First-principles data

Formula, Symmetry, Theory, Result
NiMnGe4, P4/mmm, r2SCAN, density 7.096 g/cm³; mean distance to the nearest neighbour 2.535 Å; lattice constant a 2.897 Å; lattice constant c 11.27 Å; mean distance from the Ge site to its 5 nearest neighbours 2.564 Å
Al4Ag2Ti, R-3m, r2SCAN, density 5.171 g/cm³; mean distance to the nearest neighbour 2.633 Å; lattice constant a 4.364 Å; lattice constant c 21.70 Å; mean distance from the Ag site to its 11 nearest neighbours 2.805 Å